Q: What does ωB97X-D3(BJ) give for gaseous PtOBr⁻ (triplet, anion of: bromooxoplatinum)?
A: The Pt–O interatomic distance is 1.777 Å, the Pt–Br interatomic distance is 2.416 Å and the angle Br-Pt-O is 180 deg.

Task: estimate the ωB97X-D3(BJ) result for gaseous Pt(O2CH)2⁺ (doublet, cation of: bis(formato)platinum).
Answer: center–ligand internuclear distance R(Pt–O) 1.992 Å, minimum bond angle θ(O–Pt–O) 65 deg and largest oxygen–platinum–oxygen bond angle 180 deg

Q: What does ωB97X-D3(BJ) give for the transition state of the gas-phase protolysis Pt(acac)2 + N2H4 → Pt(NH2NH)(acac) + Hacac (singlet path; Hacac: acetylacetone (enol), acac: acetylacetonate)?
A: The breaking platinum–oxygen bond distance is 2.02 Å, the Mayer bond order of the scissile platinum–oxygen bond is 0.48, the breaking hydrogen–nitrogen bond distance is 2.25 Å, the Mayer bond order of the scissile hydrogen–nitrogen bond is 0.04, the forming Pt–N bond length is 1.98 Å and the Pt–N Mayer bond order (forming bond) is 0.96.

Task: estimate the ωB97X-D3(BJ) result for the transition state of the gas-phase ligand exchange Pt(acac)2 + AlCl3 → Pt(acac)Cl + Al(acac)Cl2 (singlet path; acac: acetylacetonate).
Answer: breaking platinum–oxygen bond distance 1.98 Å, Mayer bond order of the scissile platinum–oxygen bond 0.79, breaking aluminum–chlorine bond distance 2.35 Å, Mayer bond order of the scissile aluminum–chlorine bond 0.73, forming Pt–Cl bond length 2.65 Å and Pt–Cl Mayer bond order (forming bond) 0.37

Q: What does ωB97X-D3(BJ) give for the product complex of the gas-phase silylation Pt(acac)2 + Si2H6 → Pt(SiH3)(acac) + SiH3OC(CH3)(CHC(CH3)(O)) (singlet; acac: acetylacetonate)?
A: The Pt–O separation for the bond that undergoes scission in the reaction is 2.26 Å, the MBO(Pt–O) for the bond broken during the reaction is 0.17, the Si···Si separation for the bond broken by the reaction is 3.42 Å, the Mayer bond index of the scissile Si–Si bond is 0.04, the Pt–Si distance (bond formed in the reaction) is 2.29 Å and the Mayer bond index of the Pt-Si bond that the reaction creates is 1.05.

Task: estimate the ωB97X-D3(BJ) result for the gas-phase protolysis Pt(acac)2 + N2H4 → Pt(NH2NH)(acac) + Hacac (Hacac: acetylacetone (enol), acac: acetylacetonate).
Answer: length of the first reactant's platinum–oxygen bond undergoing reaction 1.99 Å, Pt–O Mayer bond order in the first reactant (reacting bond) 1.21, Hirshfeld charge of Pt in the first reactant 0.34 e, R_H–N (reacting bond in reactant 2) 1.02 Å and H-N Mayer BO (reacting bond, reactant 2) 0.99

Task: estimate the ωB97X-D3(BJ) result for gaseous PtOBr2⁻ (doublet, anion of: dibromooxoplatinum).
Answer: Pt–O interatomic distance 1.794 Å, center–ligand internuclear distance R(Pt–Br) 2.421 Å, angle between two Pt–Br bonds 158 deg and angle Br-Pt-O 101 deg

Q: What does ωB97X-D3(BJ) give for gaseous Pt(O2CH)2 (name: bis(formato)platinum)?
A: The center–ligand internuclear distance R(Pt–O) is 2.054 Å, the minimum bond angle θ(O–Pt–O) is 63 deg and the largest oxygen–platinum–oxygen bond angle is 180 deg.

Task: estimate the ωB97X-D3(BJ) result for an intermediate of the gas-phase ligand exchange Pt(acac)2 + SiH2Cl2 → Pt(acac)Cl + SiH2ClOC(CH3)(CHC(CH3)(O)) (singlet, with both the old and the new bonds; acac: acetylacetonate).
Answer: Pt–O separation for the bond that undergoes scission in the reaction 2.04 Å, MBO(Pt–O) for the bond broken during the reaction 0.43, Si–Cl separation for the bond that undergoes scission in the reaction 2.44 Å, MBO(Si–Cl) for the bond broken during the reaction 0.54, Pt–Cl distance (bond formed in the reaction) 2.30 Å and Mayer bond index of the Pt-Cl bond that the reaction creates 0.65

Task: estimate the ωB97X-D3(BJ) result for gaseous PtOF2 (name: difluorooxoplatinum).
Answer: Pt–O interatomic distance 1.715 Å, center–ligand internuclear distance R(Pt–F) 1.895 Å, angle between two Pt–F bonds 155 deg and angle F-Pt-O 102 deg

Task: estimate the ωB97X-D3(BJ) result for gaseous PtOBr (name: bromooxoplatinum) (remark: a ground state's spin is unsure).
Answer: Pt–O interatomic distance 1.718 Å, Pt–Br interatomic distance 2.299 Å and angle Br-Pt-O 143 deg

Q: What does ωB97X-D3(BJ) give for the gas-phase protolysis Pt(CH3)2(cod) + HCOOH → Pt(HCOO)(CH3)(cod) + CH4 (cod: 1,5-cyclooctadiene)?
A: The length of the new platinum–oxygen bond in the first reaction product is 2.06 Å, the MBO of the newly formed Pt–O bond in product 1 is 0.59, the Hirshfeld atomic charge of platinum in product 1 is 0.46 e, the H–C internuclear separation for the new bond in the second-listed product is 1.10 Å and the Mayer bond order of the second product's new hydrogen–carbon bond is 1.00.